Relaxed structures from a DFT study of these cases:
- C on O's site with added F near the interface of amorphous HfO2 on amorphous InGaZnO4
- C on O's site near the interface of amorphous HfO2 on amorphous InGaZnO4

They can include metastable forms and reference structures, such as a clean host or a free molecule. Learned potentials proposed many of the starting structures, and made any amorphous part.

A periodic cell (CFGa20Hf40In20O159Zn20, charge +3), relaxed in r2SCAN:
261
Lattice="11 0 0 0 11 0 0 0 26.3517" pbc="T T T"
O 7.81 1.062 0.065
O 5.974 8.402 0.139
In 1.664 9.346 0.226
O 5.16 0.039 0.425
Ga 0.782 4.358 0.704
O 4.204 5.454 0.65
O 3.365 8.258 0.696
In 9.487 2.166 0.841
Zn 5.319 1.952 0.898
O 10.341 5.668 0.899
O 0.114 8.012 1.125
O 7.608 9.772 1.542
Zn 3.407 4 1.726
O 7.11 5.511 1.66
Zn 6.91 7.581 1.652
In 4.757 9.609 1.845
In 1.862 1.072 1.92
O 0.602 2.772 1.907
In 9.659 9.558 1.891
O 0.717 10.318 1.893
Zn 7.275 0.601 2.084
O 3.654 2.155 2.073
O 1.706 5.282 2.104
Ga 8.915 5.571 2.19
O 6.568 2.426 2.33
In 3.529 6.68 2.318
Ga 0.522 6.753 2.444
O 8.707 7.484 2.42
O 9.095 3.703 2.484
O 9.211 0.9 2.706
Zn 6.188 4.229 2.806
O 5.268 7.801 2.851
O 3.157 10.517 2.912
O 1.868 7.797 3.143
O 4.431 4.779 3.311
O 5.816 10.93 3.342
In 10.943 3.801 3.595
Ga 1.561 9.598 3.558
Zn 4.28 1.134 3.657
O 10.358 5.904 3.66
Zn 8.119 2.495 3.816
O 10.31 9.302 3.979
O 1.172 0.731 4.146
In 10.149 0.38 4.622
In 9.03 7.606 4.59
O 7.473 6.018 4.667
In 5.688 7.222 4.83
Ga 6.728 10.394 4.826
O 1.626 4.031 4.936
O 3.597 6.646 4.902
O 6.657 3.2 4.966
O 7.2 8.68 5.035
O 9.867 2.83 5.098
O 8.116 0.599 5.293
O 3.692 2.075 5.339
In 3.792 4.501 5.256
O 2.094 9.368 5.393
Ga 7.087 4.701 5.895
In 2.12 0.479 5.996
O 5.578 0.021 6.114
Zn 5.454 2.027 6.1
Ga 2.889 7.835 6.083
C 1.345 3.947 6.197
O 5.408 5.327 6.421
O 0.032 10.802 6.536
O 9.713 7.61 6.593
Ga 10.419 3.492 6.789
O 4.694 8.233 6.754
Zn 0.27 8.804 6.849
O 2.285 4.285 6.982
Ga 7.955 1.035 7.087
O 8.109 4.816 7.401
O 1.699 7.454 7.406
Ga 4.827 9.972 7.399
F 1.18 1.79 7.724
O 6.589 2.134 7.675
O 9.377 2.217 7.732
O 3.13 10.675 7.686
Ga 9.188 6.37 7.85
Zn 5.556 6.728 7.779
O 10.556 4.998 7.887
O 8.542 10.624 8.1
Zn 1.188 5.897 8.447
In 10.461 0.434 8.494
O 7.4 7.157 8.597
O 0.568 9.585 8.91
O 5.804 10.311 8.885
In 7.92 3.407 8.986
Zn 2.249 2.235 9.217
In 7.586 9.17 9.198
Ga 2.377 9.951 9.246
Zn 5.65 1.295 9.335
O 4.106 2.728 9.296
O 4.585 6.231 9.353
O 10.229 6.916 9.506
Ga 4.426 4.435 9.886
O 3.681 8.83 9.898
O 2.257 5.519 10.11
O 6.311 4.448 10.227
O 2.233 0.433 10.29
O 7.286 1.87 10.279
Ga 10.863 8.541 10.287
O 10.185 1.059 10.436
O 9.083 4.014 10.627
Ga 3.147 7.152 10.596
In 6.432 6.591 10.652
O 9.187 9.266 10.698
O 1.573 2.751 10.948
Ga 9.712 5.734 10.853
O 6.464 8.708 10.963
Ga 4.921 9.777 11.047
O 5.083 0.613 11.125
O 1.444 8.032 11.133
In 8.424 0.527 11.37
Zn 0.726 0.639 11.564
In 3.485 1.769 11.595
Ga 1.757 4.433 11.634
O 3.784 4.034 11.737
O 8.27 6.501 11.683
Zn 6.887 3.276 11.786
O 4.564 6.767 11.891
O 0.052 5.164 11.958
In 9.866 3.198 12.454
O 0.241 9.952 12.522
In 8.655 8.487 12.696
O 4.264 9.439 12.745
O 8.028 2.11 12.887
Ga 4.543 5.256 12.915
Ga 1.114 8.364 13.02
O 7.955 10.48 13.063
O 10.956 1.622 13.174
O 6.237 4.519 13.179
O 2.802 1.03 13.368
O 10.459 7.479 13.376
O 1.521 3.982 13.526
O 2.063 6.718 13.463
Zn 5.552 8.31 13.508
Zn 7.812 5.784 13.738
O 7.218 7.609 13.851
O 9.473 4.588 13.985
Zn 10.486 10.802 14.025
Hf 0.299 5.703 14.143
Zn 3.381 10.3 14.209
Hf 1.58 2.193 14.469
Hf 7.511 0.939 14.661
O 4.26 5.481 14.71
O 1.886 8.891 14.738
O 5.746 2.256 15.073
Hf 3.017 7.131 15.291
O 4.721 8.229 15.306
Hf 5.701 4.223 15.421
O 9.123 10.932 15.372
O 0.799 0.363 15.528
O 7.38 5.194 15.648
O 8.543 2.376 15.718
O 6.18 10.825 15.745
O 3.01 2.677 15.843
O 1.681 5.636 15.847
O 0.22 2.871 15.862
O 10.238 6.033 15.893
O 3.459 10.72 16.09
Hf 9.207 4.3 16.203
Hf 4.586 1.279 16.529
Hf 10.13 1.237 16.602
Hf 1.296 9.732 16.739
Hf 5.834 9.056 16.795
O 7.504 8.05 16.937
O 2.389 7.86 17.13
O 10.802 8.267 17.136
O 5.418 4.31 17.351
Hf 1.81 3.394 17.459
Hf 0.6 6.42 17.46
O 10.886 4.335 17.654
O 10.49 10.617 17.812
O 5.062 7.41 17.9
O 5.872 1.483 18.049
O 8.308 4.662 17.962
Hf 9.033 8.767 18.141
Hf 6.738 6.133 18.174
O 9.341 2.01 18.292
O 3.484 2.307 18.268
O 2.262 10.254 18.346
O 1.039 1.928 18.505
O 5.107 9.924 18.547
O 2.111 5.17 18.564
O 7.956 10.413 18.561
Hf 3.534 8.504 19.011
Hf 5.217 3.235 19.154
O 8.097 7.216 19.219
Hf 9.805 3.82 19.312
O 10.573 6.133 19.322
Hf 9.639 0.442 19.63
Hf 2.544 0.856 19.648
O 5.84 5.313 19.728
O 1.651 7.781 19.687
Hf 6.298 0.258 19.755
O 9.968 8.922 19.982
O 6.838 2.53 20.163
O 4.548 1.289 20.37
Hf 1.364 5.773 20.383
O 0.489 0.188 20.589
O 8.623 4.822 20.563
O 2.966 9.942 20.612
O 9.677 2.219 20.743
O 0.425 4.024 20.701
O 4.252 7.62 20.666
O 4.132 3.852 20.765
O 8.087 0.177 20.925
Hf 9.237 6.743 20.926
Hf 0.783 9.138 21.03
O 2.243 2.007 21.343
O 5.949 9.949 21.457
Hf 4.649 5.735 21.569
Hf 7.496 3.583 21.725
O 0.148 7.031 21.763
Hf 0.356 2.233 21.857
O 7.852 7.842 21.889
O 2.531 5.951 21.998
Hf 4.145 9.25 22.236
Hf 4.091 2.347 22.281
O 6.466 5.23 22.325
Hf 7.851 9.801 22.401
O 2.052 8.697 22.608
O 10.025 9.563 22.573
O 3.967 0.256 22.833
O 6.125 2.439 22.857
O 8.913 5.692 22.886
O 5.033 7.41 23.115
O 8.692 2.908 23.212
O 4.117 4.308 23.169
O 0.585 0.824 23.455
O 0.396 3.41 23.502
Hf 1.51 6.969 23.451
Hf 7.187 6.749 23.575
O 8.468 0.145 24.007
O 7.172 8.785 24.131
O 3.223 2.182 24.3
Hf 9.672 4.421 24.291
Hf 10.351 10.432 24.36
O 6.072 0.326 24.546
Hf 7.283 1.993 24.529
O 3.912 9.299 24.503
O 0.055 6.04 24.595
Hf 4.076 0.283 24.846
O 2.922 6.338 24.767
O 0.572 8.65 24.882
Hf 1.157 2.075 24.996
O 5.76 5.857 24.965
Hf 3.989 4.335 25.113
O 8.406 6.385 25.293
Hf 4.511 7.501 25.279
O 8.216 3.609 25.57
O 5.553 3.065 25.674
Hf 10.097 7.312 25.828
Hf 7.199 10.033 25.793
O 10.742 0.833 25.916
O 10.713 3.389 25.882
O 9.244 9.274 25.885
O 2.335 0.39 26.108
O 2.263 3.668 26.124
Zn 6.882 4.866 26.203

A periodic cell (CFGa20Hf40In20O159Zn20, charge +3), relaxed in r2SCAN:
261
Lattice="11 0 0 0 11 0 0 0 26.3517" pbc="T T T"
O 7.816 1.083 0.062
O 5.982 8.437 0.14
In 1.662 9.398 0.237
O 5.163 0.079 0.405
O 4.213 5.546 0.593
Ga 0.799 4.409 0.735
O 3.37 8.317 0.687
In 9.481 2.237 0.828
Zn 5.307 1.99 0.876
O 10.361 5.708 0.89
O 0.136 8.042 1.135
O 7.642 9.798 1.532
O 7.169 5.598 1.623
Zn 3.428 4.075 1.682
Zn 6.932 7.658 1.671
In 4.745 9.675 1.839
In 1.867 1.131 1.927
In 9.684 9.578 1.883
O 0.714 10.376 1.889
Zn 7.286 0.644 2.043
O 3.659 2.228 2.036
O 0.637 2.849 1.958
O 1.735 5.361 2.135
Ga 8.966 5.632 2.204
O 6.585 2.512 2.266
In 3.536 6.762 2.281
O 8.736 7.526 2.44
O 9.162 3.783 2.506
Ga 0.567 6.844 2.502
O 9.17 1.019 2.739
Zn 6.186 4.309 2.658
O 5.267 7.876 2.859
O 3.178 10.611 2.928
O 4.489 4.928 3.219
O 1.9 7.928 3.157
O 5.842 0.004 3.265
Zn 4.319 1.229 3.646
Ga 1.584 9.738 3.621
Zn 8.126 2.574 3.718
In 0.015 3.872 3.672
O 10.416 5.956 3.691
O 10.227 9.363 3.982
O 1.127 0.671 4.157
In 10.071 0.411 4.636
In 8.987 7.699 4.603
O 7.486 6.097 4.655
In 5.644 7.259 4.83
Ga 6.64 10.435 4.8
O 3.521 6.642 4.885
O 6.813 3.204 4.987
O 9.908 2.846 5.128
O 1.684 3.794 5.085
In 3.809 4.552 5.139
O 7.131 8.731 5.061
O 3.937 2.42 5.164
O 8.044 0.559 5.365
O 1.969 9.413 5.481
Ga 7.087 4.761 5.831
O 5.324 0.07 5.925
Ga 2.81 7.853 6.048
Zn 5.547 2.078 6.069
In 1.839 0.678 6.177
C 1.789 3.073 6.17
O 5.426 5.383 6.361
O 9.68 7.677 6.598
O 10.869 10.888 6.586
O 4.625 8.229 6.7
Ga 9.855 3.573 6.796
Zn 0.258 8.879 6.812
O 2.359 3.705 7.136
Ga 7.912 0.929 7.157
O 8.238 4.671 7.303
Ga 4.71 10.003 7.275
O 1.675 7.46 7.404
O 10.704 5.004 7.491
O 6.547 2.058 7.718
O 3.053 10.709 7.719
O 9.261 2.157 7.836
Ga 9.228 6.355 7.781
Zn 5.49 6.753 7.77
O 8.529 10.576 8.197
F 1.148 1.456 8.296
Zn 1.157 5.903 8.371
O 7.411 7.037 8.535
O 5.859 10.261 8.633
In 10.382 0.4 8.663
O 0.51 9.531 8.878
Zn 2.217 2.924 8.95
In 7.796 3.309 9.073
In 7.536 9.065 9.132
Zn 5.57 1.144 9.292
O 4.583 6.128 9.318
Ga 2.322 9.939 9.258
O 4.119 2.663 9.369
O 10.274 6.718 9.414
O 3.634 8.738 9.836
Ga 4.519 4.361 9.938
O 2.181 5.463 10.005
Ga 10.839 8.39 10.186
O 6.372 4.432 10.27
O 7.094 1.836 10.398
O 9.175 3.896 10.517
Ga 3.115 7.058 10.511
O 9.979 0.993 10.619
O 9.169 9.072 10.635
O 2.101 0.017 10.678
O 1.569 2.733 10.745
In 6.439 6.566 10.682
Ga 9.727 5.617 10.843
O 6.404 8.672 10.874
O 4.947 0.419 10.998
O 1.379 7.944 11.129
Ga 4.796 9.609 11.095
In 8.175 0.427 11.444
In 3.306 1.596 11.377
Zn 0.513 0.35 11.631
Ga 1.778 4.35 11.579
O 3.755 4.045 11.703
O 8.303 6.412 11.652
O 4.527 6.725 11.812
Zn 6.777 3.183 11.908
O 0.073 5.037 11.933
In 9.879 3.039 12.375
In 8.83 8.46 12.72
O 10.931 9.723 12.659
O 4.318 9.325 12.835
O 8.018 2.044 12.944
Ga 4.468 5.267 12.908
Ga 1.075 8.233 13.024
O 0.041 1.532 13.178
O 6.177 4.51 13.17
O 7.875 10.382 13.156
O 2.952 1.04 13.346
O 10.487 7.264 13.386
O 1.604 3.891 13.467
O 2.09 6.632 13.459
Zn 5.717 8.38 13.633
Zn 7.865 5.714 13.666
O 7.338 7.563 13.8
O 9.503 4.464 13.938
Hf 0.345 5.543 14.129
Zn 3.389 10.286 14.197
Zn 10.52 10.78 14.155
Hf 1.684 2.132 14.433
Hf 7.561 0.908 14.746
O 4.26 5.481 14.709
O 1.884 8.854 14.697
O 5.817 2.242 15.118
Hf 3.026 7.113 15.283
Hf 5.687 4.211 15.416
O 4.756 8.185 15.353
O 0.862 0.338 15.549
O 9.166 10.932 15.48
O 7.388 5.149 15.574
O 8.629 2.357 15.766
O 3.099 2.68 15.821
O 0.328 2.879 15.812
O 6.196 10.804 15.785
O 1.723 5.568 15.861
O 10.271 5.976 15.855
O 3.486 10.689 16.085
Hf 9.181 4.296 16.177
Hf 4.609 1.256 16.527
Hf 10.242 1.281 16.678
Hf 1.296 9.692 16.747
Hf 5.829 9.052 16.843
O 7.497 8.037 16.947
O 2.379 7.836 17.117
O 10.79 8.238 17.119
Hf 1.835 3.407 17.396
O 5.44 4.35 17.356
Hf 0.588 6.384 17.431
O 10.871 4.29 17.646
O 10.498 10.593 17.837
O 8.296 4.678 17.946
O 5.058 7.421 17.952
O 5.871 1.497 18.056
Hf 9.037 8.774 18.137
Hf 6.734 6.142 18.199
O 1.036 1.857 18.334
O 9.339 1.99 18.334
O 3.474 2.328 18.272
O 2.265 10.23 18.343
O 2.098 5.17 18.551
O 5.092 9.944 18.573
O 7.94 10.401 18.582
Hf 3.528 8.508 19.028
Hf 5.211 3.251 19.149
O 8.103 7.229 19.227
Hf 9.787 3.822 19.31
O 10.574 6.134 19.304
Hf 2.533 0.858 19.622
Hf 9.624 0.426 19.653
O 5.837 5.33 19.748
O 1.658 7.789 19.697
Hf 6.289 0.274 19.767
O 9.97 8.936 19.984
O 6.832 2.55 20.161
O 4.539 1.302 20.364
Hf 1.361 5.774 20.366
O 0.497 0.212 20.573
O 8.617 4.838 20.557
O 2.96 9.963 20.614
O 0.423 4.018 20.673
O 4.25 7.644 20.688
O 9.67 2.224 20.767
O 4.126 3.869 20.757
O 8.072 0.2 20.941
Hf 9.245 6.758 20.921
Hf 0.791 9.153 21.027
O 2.236 2.026 21.306
O 5.948 9.965 21.471
Hf 4.649 5.751 21.572
Hf 7.493 3.597 21.727
O 0.151 7.046 21.752
Hf 0.358 2.244 21.857
O 7.867 7.866 21.886
O 2.527 5.959 21.983
Hf 4.147 9.268 22.243
Hf 4.083 2.363 22.267
O 6.471 5.248 22.324
Hf 7.852 9.823 22.413
O 2.053 8.717 22.608
O 10.035 9.598 22.571
O 3.958 0.281 22.828
O 6.115 2.453 22.846
O 8.925 5.705 22.877
O 5.046 7.432 23.119
O 8.671 2.941 23.235
O 4.121 4.331 23.156
Hf 1.518 6.985 23.437
O 0.6 0.851 23.461
O 0.39 3.434 23.497
Hf 7.199 6.771 23.559
O 8.475 0.16 24.015
O 7.184 8.798 24.134
O 3.218 2.215 24.29
Hf 9.686 4.447 24.294
Hf 10.361 10.46 24.362
O 6.079 0.339 24.529
Hf 7.263 2.024 24.538
O 3.924 9.323 24.501
O 0.066 6.067 24.584
O 2.936 6.366 24.739
Hf 4.08 0.309 24.838
O 5.783 5.875 24.947
O 0.585 8.681 24.89
Hf 1.168 2.111 25.002
Hf 4.011 4.366 25.097
O 8.43 6.398 25.279
Hf 4.524 7.517 25.283
O 5.563 3.076 25.634
O 8.249 3.618 25.607
Hf 10.123 7.336 25.83
Hf 7.213 10.054 25.785
O 10.738 0.881 25.917
O 10.749 3.435 25.895
O 9.258 9.29 25.879
O 2.34 0.436 26.105
O 2.284 3.721 26.138
Zn 6.975 4.964 26.165

A periodic cell (CFGa20Hf40In20O159Zn20, charge +5), relaxed in r2SCAN:
261
Lattice="11 0 0 0 11 0 0 0 26.3517" pbc="T T T"
O 7.791 1.098 0.076
O 5.998 8.432 0.127
In 1.725 9.357 0.197
O 5.192 0.037 0.418
Ga 0.794 4.441 0.644
O 3.406 8.233 0.701
In 9.483 2.205 0.793
O 4.405 5.216 0.823
Zn 5.311 1.947 0.865
O 10.351 5.711 0.88
O 0.174 8.042 1.125
O 7.197 5.644 1.618
O 7.616 9.802 1.565
Zn 6.989 7.705 1.655
Zn 3.216 3.936 1.796
In 4.753 9.631 1.844
In 1.868 1.08 1.911
O 0.758 2.895 1.944
In 9.699 9.647 1.853
O 0.772 10.326 1.883
O 3.672 2.122 2.047
O 1.746 5.385 2.035
Zn 7.272 0.667 2.054
Zn 5.868 4.393 2.209
Ga 8.971 5.619 2.195
O 6.498 2.557 2.332
In 3.578 6.665 2.293
O 8.785 7.544 2.443
O 9.165 3.75 2.471
Ga 0.573 6.824 2.46
O 9.229 0.93 2.63
O 5.3 7.822 2.833
O 3.184 10.528 2.958
O 1.937 7.801 3.218
O 5.833 0.011 3.356
O 4.348 4.753 3.362
In 0.028 3.865 3.607
Ga 1.572 9.613 3.562
Zn 4.293 1.194 3.651
Zn 7.997 2.699 3.664
O 10.413 5.936 3.661
O 10.404 9.38 3.972
O 1.197 0.836 4.132
In 10.165 0.485 4.576
In 9.096 7.703 4.552
O 7.516 6.132 4.808
In 5.76 7.335 4.805
Ga 6.817 10.477 4.776
O 9.959 2.796 5.026
O 3.747 6.663 5.001
O 7.266 8.762 4.987
O 6.936 3.122 5.224
O 1.552 4.201 5.198
O 8.201 0.597 5.312
In 3.87 4.508 5.321
O 3.75 2.151 5.356
O 2.085 9.431 5.418
Ga 7.139 4.76 5.928
In 2.104 0.6 5.992
Ga 2.949 7.912 6.05
Zn 5.475 2.136 6.153
O 5.85 0.105 6.258
C 1.443 4.469 6.443
O 9.818 7.654 6.531
O 0.054 10.901 6.533
O 5.49 5.173 6.623
Ga 9.824 3.467 6.68
Zn 0.353 8.904 6.748
O 4.745 8.327 6.752
Ga 7.722 0.91 7.09
O 0.308 4.584 7.071
O 2.503 4.696 7.111
O 8.549 4.809 7.304
O 1.737 7.524 7.353
Ga 4.865 10.057 7.412
F 1.245 2.031 7.514
O 3.16 10.75 7.65
O 6.503 2.161 7.805
O 9.197 2.159 7.773
Ga 9.036 6.646 7.801
Zn 5.444 6.752 7.769
O 8.475 10.557 8.076
In 10.377 0.405 8.445
O 7.374 7.181 8.496
Zn 1.377 6.111 8.55
O 0.564 9.551 8.841
O 5.746 10.349 8.965
In 7.795 3.35 9.077
Zn 2.104 2.28 9.188
O 10.358 6.657 9.241
In 7.518 9.185 9.248
Ga 2.363 9.995 9.183
O 3.988 2.761 9.342
Zn 5.517 1.337 9.409
O 4.592 6.288 9.403
Ga 4.333 4.473 9.907
O 3.609 8.866 9.931
O 2.311 5.512 10.149
O 2.104 0.474 10.206
O 6.259 4.439 10.243
Ga 10.885 8.451 10.169
O 10.114 0.949 10.395
O 7.163 1.863 10.396
O 9.212 3.922 10.479
O 9.212 9.04 10.595
Ga 9.728 5.658 10.749
In 6.391 6.563 10.745
Ga 3.152 7.189 10.68
O 1.467 2.794 10.929
O 6.411 8.685 10.957
O 1.374 7.936 11.111
Ga 4.879 9.796 11.059
O 4.955 0.632 11.169
In 8.384 0.562 11.421
O 8.314 6.469 11.534
Zn 0.65 0.56 11.559
In 3.346 1.792 11.574
Ga 1.72 4.441 11.682
O 3.724 4.032 11.783
Zn 6.73 3.198 11.88
O 0.022 5.192 11.938
O 4.54 6.757 11.945
In 9.851 3.203 12.447
O 0.166 9.887 12.516
In 8.694 8.432 12.643
O 4.242 9.416 12.751
O 8 2.107 12.924
Ga 4.481 5.241 12.969
Ga 1.064 8.318 13.025
O 7.955 10.415 13.031
O 10.871 1.567 13.136
O 6.193 4.517 13.189
O 2.669 0.983 13.319
O 2.048 6.675 13.435
O 10.428 7.447 13.427
O 1.413 3.933 13.538
Zn 5.541 8.308 13.533
O 7.197 7.525 13.694
Zn 7.809 5.737 13.795
O 9.44 4.565 13.983
Zn 10.408 10.752 14.019
Hf 0.263 5.682 14.17
Zn 3.329 10.295 14.183
Hf 1.496 2.133 14.489
Hf 7.451 0.921 14.679
O 1.863 8.858 14.716
O 4.231 5.453 14.758
O 5.683 2.234 15.074
Hf 3.001 7.128 15.291
O 4.729 8.196 15.315
O 9.043 10.884 15.374
O 0.722 0.33 15.509
Hf 5.683 4.2 15.453
O 8.455 2.339 15.743
O 7.366 5.166 15.677
O 6.114 10.797 15.733
O 2.933 2.627 15.835
O 1.654 5.643 15.836
O 0.119 2.832 15.863
O 10.204 5.994 15.913
O 3.37 10.707 16.063
Hf 9.202 4.249 16.237
Hf 4.54 1.24 16.534
Hf 10.052 1.186 16.594
Hf 1.299 9.726 16.737
Hf 5.845 9.023 16.81
O 7.524 8.037 16.924
O 2.397 7.855 17.126
O 10.806 8.25 17.135
O 5.395 4.302 17.368
Hf 1.794 3.371 17.478
Hf 0.596 6.404 17.469
O 10.894 4.323 17.658
O 10.488 10.602 17.82
O 5.082 7.396 17.915
O 5.86 1.469 18.028
O 8.315 4.638 17.986
Hf 9.044 8.756 18.145
Hf 6.758 6.113 18.184
O 9.348 2.012 18.29
O 3.477 2.28 18.251
O 2.254 10.248 18.35
O 5.097 9.925 18.53
O 1.034 1.939 18.569
O 2.117 5.153 18.56
O 7.963 10.406 18.558
Hf 3.542 8.493 19.009
Hf 5.21 3.212 19.148
O 8.114 7.203 19.216
Hf 9.83 3.821 19.333
O 10.597 6.111 19.338
Hf 9.655 0.448 19.632
Hf 6.311 0.261 19.74
Hf 2.547 0.847 19.653
O 5.873 5.284 19.743
O 1.668 7.766 19.689
O 9.986 8.878 19.994
O 6.846 2.51 20.136
O 4.552 1.296 20.358
Hf 1.396 5.761 20.393
O 0.49 0.174 20.607
O 8.655 4.828 20.589
O 2.973 9.933 20.611
O 9.686 2.22 20.745
O 0.447 4.02 20.724
O 4.269 7.612 20.66
O 4.124 3.861 20.755
O 8.103 0.181 20.92
Hf 9.273 6.764 20.925
Hf 0.802 9.119 21.038
O 2.252 1.998 21.345
O 5.961 9.96 21.443
Hf 4.678 5.731 21.557
Hf 7.493 3.576 21.692
O 0.188 7.028 21.779
Hf 0.37 2.221 21.852
O 7.867 7.867 21.877
O 2.564 5.938 22.018
Hf 4.16 9.273 22.216
Hf 4.094 2.361 22.267
O 6.497 5.241 22.329
Hf 7.863 9.828 22.406
O 2.081 8.685 22.614
O 10.028 9.568 22.591
O 3.985 0.275 22.817
O 6.132 2.433 22.826
O 8.962 5.746 22.899
O 5.055 7.438 23.103
O 8.685 2.939 23.198
O 4.162 4.315 23.176
O 0.601 0.836 23.47
O 0.408 3.412 23.499
Hf 7.224 6.779 23.535
Hf 1.568 6.955 23.464
O 8.488 0.163 24.026
O 7.177 8.801 24.133
Hf 9.717 4.424 24.25
O 3.215 2.195 24.279
Hf 10.368 10.452 24.361
O 6.096 0.319 24.522
Hf 7.262 2.025 24.517
O 3.905 9.344 24.495
O 0.106 6.039 24.615
Hf 4.104 0.33 24.824
O 2.992 6.358 24.843
O 0.598 8.668 24.882
Hf 1.186 2.094 24.997
O 5.774 5.871 24.977
Hf 4.066 4.338 25.119
Hf 4.577 7.577 25.21
O 8.431 6.458 25.283
O 5.553 2.967 25.593
O 8.248 3.636 25.562
Hf 10.148 7.345 25.825
Hf 7.215 10.059 25.787
O 10.769 0.859 25.943
O 10.737 3.409 25.886
O 9.272 9.306 25.916
O 2.368 0.407 26.106
O 2.289 3.727 26.098
Zn 7.108 5.08 26.118
